Computed values

We ran r2SCAN+D3(BJ) on SrCaTi$_2$O$_6$ (space group Imm2) and found that its highest zone-center phonon frequency of the computed cell is 839.3 1/cm.
We ran r²SCAN on MgAgGaS$_3$ (space group Cm) and found that its highest zone-center phonon frequency of the computed cell is 394.5 1/cm.
We ran r2SCAN+D3(BJ) on Mg4BiSbN6 (space group Cm) and found that its highest zone-center phonon frequency of the computed cell is 726.4 1/cm and its ΔE$_{mix}$ vs. Cmc21 Mg$_2$SbN$_3$ and Cmc21 Mg$_2$BiN$_3$ is 2.362 meV atom⁻¹.
We ran SevenNet-0 (machine-learned potential) on Hf$_2$Ti$_2$N$_4$SO (space group Amm2) and found that its highest zone-center phonon frequency of the computed cell is 769.7 1/cm.
We ran SevenNet-l3i5 (machine-learned potential) on LuRu$_2$GeSi (space group Fmm2) and found that its highest zone-center phonon frequency of the computed cell is 367.3 1/cm.
When Mn$_3$HgTe$_4$ (space group P1) (uniaxially strained by -1.5% along [010]) is calculated with GGA-PBEsol, the highest zone-center phonon frequency of the computed cell is 206.8 1/cm, the maximum local spin moment is 4.179 μB, the strain energy per atom is 0.939 meV atom⁻¹ and the uniaxial stress (+ tensile, − compressive) is -0.644 GPa.
When AlO (space group Imm2) is calculated with GGA-PBEsol, the highest zone-center phonon frequency of the computed cell is 710.3 1/cm.
We ran PET-OMat-S (machine-learned potential) on Nb2Co3Pd (space group C2) and found that its highest zone-center phonon frequency of the computed cell is 259.5 1/cm.
When Nb$_2$O$_2$IBr$_3$ (space group P1) is calculated with r2SCAN+D3(BJ), the highest zone-center phonon frequency of the computed cell is 501.8 1/cm and the ΔE$_{mix}$ vs. C2 NbOBr$_2$ and C2 NbOI$_2$ is 2.390 meV atom⁻¹.
When BiPS (space group P1) is calculated with rVV10 (remark: doubtful: the cells may differ in a second way, such as a distortion that only some of them made, so their differences needn't come from the stated change), the highest zone-center phonon frequency of the computed cell is 422.1 1/cm.
We ran GGA-PBEsol on orthorhombic SrPbO3 (space group Pnma) and found that its highest zone-center phonon frequency of the computed cell is 572.4 1/cm.
When Sc$_3$BiAs$_4$O$_{16}$ (space group P2) is calculated with SevenNet-0 (machine-learned potential), the highest zone-center phonon frequency of the computed cell is 828.8 1/cm and the ΔE$_{mix}$ vs. Pbcn BiAsO$_4$ and Pbcn ScAsO$_4$ is 16.17 meV atom⁻¹.
We ran r²SCAN on SrMn$_2$P$_2$ (space group Fmmm) (remark: doubtful) and found that its highest zone-center phonon frequency of the computed cell is 376.7 1/cm.
We ran MACE-MPA-0 (machine-learned potential) on Ti6Hf2NbIn3 (space group Cmmm) and found that its highest zone-center phonon frequency of the computed cell is 200.8 1/cm.
We ran MACE-MPA-0 (machine-learned potential) on InGe$_2$ (space group C2/m) and found that its highest zone-center phonon frequency of the computed cell is 126.4 1/cm.
When In$_2$SbP (space group P$\bar{4}$m2) is calculated with GGA-PBEsol, the highest zone-center phonon frequency of the computed cell is 284.3 1/cm and the ΔE$_{mix}$ vs. F$\bar{4}$3m InP and F$\bar{4}$3m InSb is 48.99 meV atom⁻¹.
We ran r²SCAN on CsK$_3$Ag$_2$As$_2$ (space group Pm) and found that its highest zone-center phonon frequency of the computed cell is 219.8 1/cm and its ΔE$_{mix}$ vs. Cmcm Cs$_2$AgAs and Cmcm K$_2$AgAs is 17.26 meV atom⁻¹.
We ran r²SCAN on K2ThSnSe2S2 (space group P2/m) and found that its highest zone-center phonon frequency of the computed cell is 266.5 1/cm and its ΔE$_{mix}$ vs. P2/m K$_2$ThSnSe$_4$ and P2/m K$_2$ThSnS$_4$ is 20.97 meV atom⁻¹.
When CrPdFe$_4$ (space group F$\bar{4}$3m) is calculated with GGA-PBEsol (remark: doubtful: the cells may be in different spin or electronic states, so their differences needn't come from the stated change), the highest zone-center phonon frequency of the computed cell is 374.4 1/cm.
When ScTeSe (space group Cm) is calculated with PET-OMat-S (machine-learned potential), the highest zone-center phonon frequency of the computed cell is 267.2 1/cm and the ΔE$_{mix}$ vs. C2/m ScSe$_2$ and C2/m ScTe$_2$ is 22.25 meV atom⁻¹.
We ran r2SCAN+rVV10 on 2H-CrS2 (space group P63/mmc) and found that its highest zone-center phonon frequency of the computed cell is 521.9 1/cm.
We ran MACE-MPA-0 (machine-learned potential) on GeSe$_2$ (space group P$\bar{3}$m1) and found that its highest zone-center phonon frequency of the computed cell is 219.4 1/cm.
When SrCaLi$_2$HfSe$_5$ (space group Cm) is calculated with HSE, the highest zone-center phonon frequency of the computed cell is 413.5 1/cm and the ΔE$_{mix}$ vs. C2/m Sr$_2$Li$_2$HfSe$_5$ and C2/m Ca$_2$Li$_2$HfSe$_5$ is 0.590 meV atom⁻¹.
When Pd3Ag (space group C2/m) is calculated with PET-OMAD-S (machine-learned potential), the highest zone-center phonon frequency of the computed cell is 222.2 1/cm.